ScAs3O9 (space group Cc) by r2SCAN meta-GGA => upper limit of the phonon spectrum 1026 cm-1, maximum longitudinal phonon frequency at the Gamma point 1026 cm-1, phonon band centre 416 cm-1, equivalent Debye temperature for the first phonon frequency moment 798 K, maximum phonon gap 229 cm-1, zero-point vibrational energy 77.4 meV atom⁻¹
double half-Heusler Ti₂Ni₂InSb by r2SCAN meta-GGA => upper limit of the phonon spectrum 286 cm-1, maximum longitudinal phonon frequency at the Gamma point 286 cm-1, phonon band centre 194 cm-1, equivalent Debye temperature for the first phonon frequency moment 373 K, maximum phonon gap 29 cm-1, zero-point vibrational energy 36.1 meV atom⁻¹
orthorhombic BaDy₂MnO₅ (space group Pnma) by r2SCAN+U => upper limit of the phonon spectrum 618 cm-1, maximum longitudinal phonon frequency at the Gamma point 608 cm-1, phonon band centre 272 cm-1, equivalent Debye temperature for the first phonon frequency moment 522 K, maximum phonon gap 0 cm-1, zero-point vibrational energy 50.6 meV atom⁻¹
C8H16Ba2O14 (space group P-1) by r2SCAN+rVV10 => upper limit of the phonon spectrum 3600 cm-1, maximum longitudinal phonon frequency at the Gamma point 3600 cm-1, phonon band centre 1017 cm-1, equivalent Debye temperature for the first phonon frequency moment 1951 K, maximum phonon gap 1381 cm-1, zero-point vibrational energy 189.2 meV atom⁻¹
triclinic Ba₂CuTeO₆ (space group P-1) by r2SCAN meta-GGA => upper limit of the phonon spectrum 707 cm-1, maximum longitudinal phonon frequency at the Gamma point 707 cm-1, phonon band centre 301 cm-1, equivalent Debye temperature for the first phonon frequency moment 577 K, maximum phonon gap 64 cm-1, zero-point vibrational energy 56.0 meV atom⁻¹
monoclinic GaAlS₃ (space group Cc) by r2SCAN meta-GGA => upper limit of the phonon spectrum 534 cm-1, maximum longitudinal phonon frequency at the Gamma point 534 cm-1, phonon band centre 257 cm-1, equivalent Debye temperature for the first phonon frequency moment 493 K, maximum phonon gap 38 cm-1, zero-point vibrational energy 47.8 meV atom⁻¹
monoclinic LaCrO₄(OH) (space group P2₁/c) by r2SCAN meta-GGA => upper limit of the phonon spectrum 3719 cm-1, phonon band centre 532 cm-1, equivalent Debye temperature for the first phonon frequency moment 1021 K, maximum phonon gap 2678 cm-1, zero-point vibrational energy 99.0 meV atom⁻¹, c_V(298 K) 0.513 J/(g K)
hexagonal CsAs₄O₆I (space group P6/mmm) by r2SCAN+rVV10 => upper limit of the phonon spectrum 780 cm-1, phonon band centre 306 cm-1, equivalent Debye temperature for the first phonon frequency moment 587 K, maximum phonon gap 193 cm-1, zero-point vibrational energy 56.9 meV atom⁻¹, c_V(298 K) 0.365 J/(g K)
monoclinic KLaSiSe₄ (space group P2₁) by r2SCAN+rVV10 => upper limit of the phonon spectrum 475 cm-1, maximum longitudinal phonon frequency at the Gamma point 473 cm-1, phonon band centre 158 cm-1, equivalent Debye temperature for the first phonon frequency moment 303 K, maximum phonon gap 174 cm-1, zero-point vibrational energy 29.3 meV atom⁻¹
trigonal GaGeO₃ (space group P-31m) by r2SCAN meta-GGA => upper limit of the phonon spectrum 798 cm-1, phonon band centre 395 cm-1, equivalent Debye temperature for the first phonon frequency moment 758 K, maximum phonon gap 91 cm-1, zero-point vibrational energy 73.5 meV atom⁻¹, c_V(298 K) 0.478 J/(g K)
orthorhombic Ba₂LaF₆ (space group Immm) by r2SCAN meta-GGA (remark: may be too low, without LO-TO splitting) => upper limit of the phonon spectrum 362 cm-1
SrLaCoO4 (space group I4mm) by r2SCAN+U => upper limit of the phonon spectrum 749 cm-1, maximum longitudinal phonon frequency at the Gamma point 691 cm-1, phonon band centre 312 cm-1, equivalent Debye temperature for the first phonon frequency moment 598 K, maximum phonon gap 0 cm-1, zero-point vibrational energy 58.0 meV atom⁻¹
tetragonal Ag₂MnAlTe₄ (space group I-4) by r2SCAN+rVV10 => upper limit of the phonon spectrum 302 cm-1, phonon band centre 127 cm-1, equivalent Debye temperature for the first phonon frequency moment 243 K, maximum phonon gap 84 cm-1, zero-point vibrational energy 23.5 meV atom⁻¹, c_V(298 K) 0.237 J/(g K)
Ga8As7P (space group F-43m) by r2SCAN meta-GGA => upper limit of the phonon spectrum 349 cm-1, maximum longitudinal phonon frequency at the Gamma point 344 cm-1, phonon band centre 190 cm-1, equivalent Debye temperature for the first phonon frequency moment 364 K, maximum phonon gap 54 cm-1, zero-point vibrational energy 35.3 meV atom⁻¹
monoclinic ordered Rb₀.₅Na₃.₅CoO₃ (space group C2/m) by r2SCAN+U => upper limit of the phonon spectrum 687 cm-1, maximum longitudinal phonon frequency at the Gamma point 687 cm-1, phonon band centre 250 cm-1, equivalent Debye temperature for the first phonon frequency moment 480 K, maximum phonon gap 41 cm-1, zero-point vibrational energy 46.6 meV atom⁻¹
tetragonal LiNi₂P₂ (space group I4/mmm) by r2SCAN meta-GGA => upper limit of the phonon spectrum 486 cm-1, phonon band centre 249 cm-1, equivalent Debye temperature for the first phonon frequency moment 477 K, maximum phonon gap 101 cm-1, zero-point vibrational energy 46.2 meV atom⁻¹, c_V(298 K) 0.587 J/(g K)
orthorhombic Ba₂GeS₃F₂ (space group Pnma) by r2SCAN meta-GGA => upper limit of the phonon spectrum 466 cm-1, phonon band centre 192 cm-1, equivalent Debye temperature for the first phonon frequency moment 368 K, maximum phonon gap 25 cm-1, zero-point vibrational energy 35.6 meV atom⁻¹, c_V(298 K) 0.380 J/(g K)
hexagonal AuVS₂ (space group P6₃/mmc) by r2SCAN meta-GGA (remark: may be too low, without LO-TO splitting) => upper limit of the phonon spectrum 496 cm-1
hexagonal La₃MnAlSe₇ (space group P6₃) by r2SCAN+rVV10 => upper limit of the phonon spectrum 403 cm-1, maximum longitudinal phonon frequency at the Gamma point 398 cm-1, phonon band centre 143 cm-1, equivalent Debye temperature for the first phonon frequency moment 274 K, maximum phonon gap 134 cm-1, zero-point vibrational energy 26.6 meV atom⁻¹
Zr2TlC (space group P63/mmc) by r2SCAN meta-GGA => upper limit of the phonon spectrum 576 cm-1, phonon band centre 248 cm-1, equivalent Debye temperature for the first phonon frequency moment 476 K, maximum phonon gap 216 cm-1, zero-point vibrational energy 46.2 meV atom⁻¹, c_V(298 K) 0.215 J/(g K)
Ag2CdSnS4 (space group I-42m) by r2SCAN+rVV10 => upper limit of the phonon spectrum 359 cm-1, maximum longitudinal phonon frequency at the Gamma point 357 cm-1, phonon band centre 170 cm-1, equivalent Debye temperature for the first phonon frequency moment 327 K, maximum phonon gap 66 cm-1, zero-point vibrational energy 31.7 meV atom⁻¹
AgHfO(PO4) (space group C2/c) by r2SCAN meta-GGA => upper limit of the phonon spectrum 1131 cm-1, maximum longitudinal phonon frequency at the Gamma point 1120 cm-1, phonon band centre 412 cm-1, equivalent Debye temperature for the first phonon frequency moment 789 K, maximum phonon gap 206 cm-1, zero-point vibrational energy 76.5 meV atom⁻¹
orthorhombic silver(II) fluoride (AgF₂) (space group Pbcn) by r2SCAN+rVV10 => upper limit of the phonon spectrum 498 cm-1, maximum longitudinal phonon frequency at the Gamma point 498 cm-1, phonon band centre 221 cm-1, equivalent Debye temperature for the first phonon frequency moment 423 K, maximum phonon gap 12 cm-1, zero-point vibrational energy 41.0 meV atom⁻¹
trigonal PbPa₂O₆ (space group P-3m1) by r2SCAN meta-GGA => upper limit of the phonon spectrum 686 cm-1, phonon band centre 285 cm-1, equivalent Debye temperature for the first phonon frequency moment 547 K, maximum phonon gap 18 cm-1, zero-point vibrational energy 53.1 meV atom⁻¹, c_V(298 K) 0.243 J/(g K)